r2SCAN+rVV10 gives HgGa4As4S (space group R3m) a volumetric mass density of 5.85 g cm⁻³, an energy relative to the most stable decomposition products of 16 meV/atom and an E_coh of 3.22 eV/atom.
r2SCAN gives BiIn5Ca2 (space group Pbam, orthorhombic) a volumetric mass density of 6.69 g cm⁻³, an energy relative to the most stable decomposition products of 50 meV/atom, an E_coh of 2.73 eV/atom and a total DOS at the Fermi energy of 0.43 per eV per atom.
r2SCAN predicts that Ba5Nb4O15 (space group P-3m1) has a volumetric mass density of 6.24 g cm⁻³, an energy relative to the most stable decomposition products of -42 meV/atom and an E_coh of 6.48 eV/atom.
r2SCAN predicts that scheelite-type lithium samarium double molybdate (space group I-4, tetragonal) has a volumetric mass density of 5.23 g cm⁻³ and an energy relative to the most stable decomposition products of 6 meV/atom.
r2SCAN predicts that BeTi4N2 (space group Cmcm, orthorhombic) has a volumetric mass density of 4.68 g cm⁻³, an energy relative to the most stable decomposition products of -6 meV/atom, an E_coh of 5.87 eV/atom and a total DOS at the Fermi energy of 0.37 per eV per atom.
r2SCAN+rVV10 predicts that HgMg3Te4 (space group P-43m, cubic) has a volumetric mass density of 4.83 g cm⁻³, an energy relative to the most stable decomposition products of 10 meV/atom and an E_coh of 2.83 eV/atom.
r2SCAN gives In6PtGe2O9 (space group Fm-3m, cubic) a volumetric mass density of 7.55 g cm⁻³, an energy relative to the most stable decomposition products of -17 meV/atom and an E_coh of 4.56 eV/atom.
r2SCAN+rVV10 predicts that In5CsS8 (space group C2/m, monoclinic) has a volumetric mass density of 4.77 g cm⁻³, an energy relative to the most stable decomposition products of -4 meV/atom and an E_coh of 3.66 eV/atom.
r2SCAN predicts that β-silver aluminium oxide has a volumetric mass density of 5.44 g cm⁻³, an energy relative to the most stable decomposition products of 83 meV/atom and an E_coh of 5.13 eV/atom.
r2SCAN predicts that Tb2Ge2O7 (space group Fd-3m) has a volumetric mass density of 7.77 g cm⁻³ and an energy relative to the most stable decomposition products of -40 meV/atom.
r2SCAN+rVV10 predicts that Au3Ag2Ba3 (space group Cmcm, orthorhombic) has a volumetric mass density of 8.87 g cm⁻³, an energy relative to the most stable decomposition products of 12 meV/atom, an E_coh of 3.64 eV/atom and a total DOS at the Fermi energy of 0.36 per eV per atom.
r2SCAN+U gives Au2CdO4 (space group I4_1/a, tetragonal) a volumetric mass density of 10.64 g cm⁻³ and an energy relative to the most stable decomposition products of -125 meV/atom.
As measured, PbNb2O6 (R3m) has a density of 6.48 g/cm³ (changbaiite). r2SCAN+rVV10 gives rhombohedral lead niobate (space group R3m, rhombohedral) a volumetric mass density of 6.71 g cm⁻³, an energy relative to the most stable decomposition products of 12 meV/atom and an E_coh of 6.39 eV/atom.
r2SCAN gives ilmenite-type magnesium metastannate (space group R-3, rhombohedral) a volumetric mass density of 5.62 g cm⁻³ and an E_coh of 5.01 eV/atom.
r2SCAN gives Pt5Fe (space group Cmmm, orthorhombic) a volumetric mass density of 19.16 g cm⁻³, an energy relative to the most stable decomposition products of -3 meV/atom, an E_coh of 5.73 eV/atom and a total DOS at the Fermi energy of 0.71 per eV per atom.
r2SCAN gives AlCdSbTe (space group Pca2_1, orthorhombic) a volumetric mass density of 5.04 g cm⁻³, an energy relative to the most stable decomposition products of 12 meV/atom and an E_coh of 2.77 eV/atom.
r2SCAN gives SrSnGeO5 (space group C2/c) a volumetric mass density of 5.49 g cm⁻³, an energy relative to the most stable decomposition products of -21 meV/atom and an E_coh of 5.15 eV/atom.
r2SCAN+rVV10 gives Hg5TeS4 (space group P3m1, trigonal) a volumetric mass density of 7.66 g cm⁻³, an energy relative to the most stable decomposition products of 63 meV/atom, an E_coh of 2.02 eV/atom and a total DOS at the Fermi energy of 0.05 per eV per atom.
r2SCAN+U gives NiAs2O4 (space group P4_2/mbc, tetragonal) a volumetric mass density of 4.70 g cm⁻³ and an energy relative to the most stable decomposition products of -39 meV/atom.
r2SCAN+rVV10 gives Ag2SrSiSe4 (space group I222, orthorhombic) a volumetric mass density of 5.47 g cm⁻³, an energy relative to the most stable decomposition products of -2 meV/atom and an E_coh of 3.85 eV/atom.
In the lab, Ga2S (phase not stated) shows a density of 4.22 g/cm³. r2SCAN+rVV10 gives Ga2S (digallium monosulfide) (space group P-3m1, trigonal) a volumetric mass density of 5.17 g cm⁻³, an energy relative to the most stable decomposition products of 245 meV/atom, an E_coh of 3.32 eV/atom and a total DOS at the Fermi energy of 0.28 per eV per atom.
optB86b-vdW predicts that Pb2Se3 (space group P-3m1, trigonal) has a volumetric mass density of 7.75 g cm⁻³, an energy relative to the most stable decomposition products of 175 meV/atom and a total DOS at the Fermi energy of 0.43 per eV per atom.
Experiment gives CuF2 (P21/c) a density of 4.85 g/cm³. r2SCAN+U predicts that monoclinic copper difluoride has a volumetric mass density of 4.92 g cm⁻³ and an energy relative to the most stable decomposition products of -239 meV/atom.
r2SCAN predicts that CdMgO2 (space group R-3m, rhombohedral) has a volumetric mass density of 6.27 g cm⁻³, an energy relative to the most stable decomposition products of 59 meV/atom and an E_coh of 4.17 eV/atom.